Computed values

Calculations on Pb3Sn2Se2S3 in C2/m with HSE06 hybrid DFT (remark: doubtful: it includes the strain energy of another functional's geometry) yield an enthalpy of mixing ΔH_mix from the C2/m end members Pb₃Sn₂S₅ and Pb₃Sn₂Se₅ of 6.042 meV/atom. With vdW-DF-C09, we obtain for Cl substituting for S (site 2 of 3) in Pt2S3Te in P3m1 (1 in 12) an electronic DOS in a window of about ±0.4 eV centered on the Fermi energy of 0.290 states/eV per atom. Calculations on wurtzite AlP in P63mc with HSE06 hybrid DFT yield a theoretical energy band gap of 2.7 eV. Experiment gives AlP (sphalerite, F-43m) a band gap of 2.5 eV (298 K). Calculations on an In(Si) center in Co₂FeSi in Fm3̄m (1 in every 8 substituted) with GGA-PBE yield a net magnetic moment of the simulation cell (spin only) of 43.55 μB and a maximum site-projected spin moment of 2.826 μB. Calculations on Bi₂Ta₃NbGe₄Sb₂ in I4mm with GGA-PBE yield a mean atomic volume of 20 A^3/atom. With GGA-PBEsol, we obtain for rock-salt HfC a lattice parameter a of 4.617 Å, a calculated density of 12.86 g/cm3, an average nearest-neighbor distance of 2.308 Å and a shortest interatomic distance d_min of 2.308 Å. In experiments on it, a = 4.64 Å and the density is 12.67 g/cm³ (NaCl type, X-ray density). With HSEsol, we obtain for the GaAlN₂ (112̄0) surface in R3m (film 7.8 angstroms in thickness) an ionization potential (IP) of 6.4 eV. With WC, we obtain for the InBi (100) surface in P4/nmm (film 12.2 angstroms in thickness) (remark: doubtful: it includes the strain energy of another functional's geometry) an E_surf of 0.5 J m-2. With PET-OMAD-S (machine-learned potential), we obtain for Pb₄S₂SeTe in R3m an elastic constant C44 of 43.46 GPa, a polycrystalline Poisson's ratio ν (Hill average) of 0.287, an aggregate compressional wave velocity VP of 3.158 km/s, a transverse elastic wave velocity in the polycrystal of 1.725 km/s and a Debye temperature from elastic constants of 188.2 K. Calculations on a (100)-oriented film of TiGa₃ (thickness ≈ 8 Å) with DFT-LDA yield an electronic DOS in a window of about ±0.2 eV centered on the Fermi energy of 0.743 states/eV per atom. With PET-OMat-S+D3(BJ) (machine-learned potential), we obtain for In₃GaSeS₃ in Pm a formation energy per atom of -0.6 eV atom⁻¹. Calculations on IrWO5 in Pm with GGA-PBE yield a lattice parameter a of 3.958 Å, a b-axis length of 3.803 Å, a c of 6.543 Å, a calculated density of 8.068 g/cm3, an average nearest-neighbor distance of 1.907 Å and an average distance from Ir to its 6 nearest neighbors of 1.985 Å. Calculations on the (010) surface plane of iridarsenite (IrAs₂) in P2₁/c (film 6.1 angstroms in thickness) with r2SCAN meta-GGA yield an E_surf of 1.4 J m-2. Calculations on the (010) surface of NiSi in Pmmn (6.5 Å film) with GGA-PBEsol yield an electronic DOS in a window of about ±0.2 eV centered on the Fermi energy of 0.347 states/eV per atom. With GGA-PBEsol, we obtain for a neutral V(Ga) center (site 6 of 6) in Ga₆P₂AsSb₃ in P3m1 (supercell size: 36 atoms) an average outward breathing displacement of the defect's nearest neighbours of -0.486 Å and a displacement d_max of the most displaced host atom of 2.019 Å. Calculations on a two-dimensional structure of Sb₂Se₃ in Pnma (1L) with r²SCAN+D4 (remark: doubtful: it includes the strain energy of another functional's geometry) yield a formation energy per atom of -0.2 eV atom⁻¹. With HSE06@PBE, we obtain for a sheet of Sn8TeS3Se4 an ionization potential (IP) of 4.2 eV. With RPBE, we obtain for a neutral V(Zr) center (site 1 of 2) in Zr₂GeSiO₈ in I4̄ (supercell size: 24 atoms) a theoretical maximum gap around the Fermi energy of 3.388 eV and a theoretical gap between the highest occupied and lowest unoccupied levels of 0.025 eV. With r2SCAN meta-GGA, we obtain for Zn₃SiGe₂N₆ in C2/m (remark: doubtful: it includes the strain energy of another functional's geometry) an enthalpy of mixing ΔH_mix from the R3̄m end members ZnSiN₂ and ZnGeN₂ of 11.39 meV/atom. Calculations on the (110) surface of Heusler TiAlRu2 in Fm-3m (4.3 Å film) with GGA-PBE yield an E_vac − EF of 4.6 eV. With HSEsol, we obtain for an Al(Pb) center (3-fold site) in PbZnSSe in P3m1 (12.5% Al substitution) (remark: doubtful) a net magnetic moment of the simulation cell (spin only) of 0.000 μB and a maximum site-projected spin moment of 0.000 μB. Calculations on Cd₆MgHg₅S₆Te₆ in P31m with r2SCAN meta-GGA yield a formation energy per atom of -0.5 eV atom⁻¹. With PET-OMat-S (machine-learned potential), we obtain for the InAu₂BiSb₂ (112̄0) surface in R3m (film 4.6 angstroms in thickness) an E_surf of 0.2 J m-2. With PBE+rVV10L, we obtain for Ba2ZrHfO6 in P4/mmm a theoretical maximum gap around the Fermi energy of 3.297 eV and a theoretical gap between the highest occupied and lowest unoccupied levels of 3.297 eV. With HSE06@PBE, we obtain for a two-dimensional structure of PbSeO₃ in P2₁/m (layer count 2) an E_vac − E_CBM of 2.3 eV. With GGA-PBEsol, we obtain for a (100)-oriented film of Pd₂Ni₃ (slab thickness ca. 7 Å, Miller indices {211} in the underlying cubic lattice, Pt substitution at the outermost Pd positions) an E_vac − EF of 5.4 eV. With revPBE, we obtain for a Nb(Hf) center in D023 HfAl₃ (25% Nb substitution) an electronic DOS in a window of about ±0.4 eV centered on the Fermi energy of 0.320 states/eV per atom. Calculations on HfZrSi₂O₈ in I4̄m2 with PBE0@PBE yield a theoretical maximum gap around the Fermi energy of 7.564 eV and a theoretical gap between the highest occupied and lowest unoccupied levels of 7.564 eV. With rev-vdW-DF2, we obtain for a two-dimensional structure of MgCl₂ in Pmma (layer count 3) an ionization potential (IP) of 7.7 eV. With WC, we obtain for a (0001)-oriented film of Zn (around 7 angstroms thick, outermost zinc swapped out for silver) (remark: doubtful) an E_vac − EF of 4.8 eV. Calculations on a W(Ta) center in TaNbC₂ in R3̄m (1 in every 8 substituted) with PET-OMat-S (machine-learned potential) yield a substitution energy of 1.8 eV. With DFT-LDA, we obtain for CdGeBi₂ in P4̄m2 a formation energy per atom of 0.2 eV atom⁻¹.